Simulation summary

Within DFT (LDA), the (111) L12 ZnPt3 surface (9.1 Å thick film) (remark: doubtful: it includes the strain energy of another functional's geometry) is found to have a surface energy of 1.91 J/m2.
Within RPBE, the (11-20) Cu2AsBr surface (P3m1) (8.9 Å thick film) (remark: doubtful: it includes the strain energy of another functional's geometry) is found to have a surface energy of 0.05 J/m2.
Within PET-MAD-S 1.6 (machine-learned potential), the (100) NiCo2Si6 surface (Immm) (7.5 Å thick film) is found to have a surface energy of 1.75 J/m2.
Within revPBE, the (10-10) surface of cadmium sulphide (CdS) (P6_3/mmc) (9.9 Å thick film) (remark: doubtful: it includes the strain energy of another functional's geometry) is found to have a surface energy of 0.28 J/m2.
the (010) W3SiGe5 surface (Fmm2) (7.1 Å thick film) was studied in DFT (PBE), where its surface energy equals 1.56 J/m2.
Within DFT (LDA), the (010) TiIrSi2 surface (P2_1/m) (8.0 Å thick film) (remark: doubtful: it includes the strain energy of another functional's geometry) is found to have a surface energy of 1.66 J/m2.
the (10-10) 2H-zinc sulphide surface (16.2 Å thick film) was studied in DFT (LDA), where its surface energy equals 0.60 J/m2.
The (100) surface of ScB2N3 (C2/m) (15.9 Å film) was studied in SevenNet-0 (machine-learned potential), where its surface energy equals 0.46 J/m2.
the (100) ordered FeSe0.5Te0.5 surface (Pmmn) (5.8 Å thick film) was studied in DFT (PBEsol), where its surface energy equals 0.85 J/m2.
the (11-20) AuAg3 surface (R-3m) (7.4 Å thick film) was studied in DFT (PBE), where its surface energy equals 0.88 J/m2.
the (001) CoFe surface (Imma) (4.0 Å thick film) was studied in EAM (force field), where its surface energy equals 1.76 J/m2.
The (11-20) surface of silicon carbide (SiC) (P6_3/mmc) (7.1 Å thick film) was studied in revPBE (remark: doubtful: it includes the strain energy of another functional's geometry), where its surface energy equals 2.81 J/m2. Measurements on SiC (hexagonal, P63mc) find a mean surface energy of 3 J/m².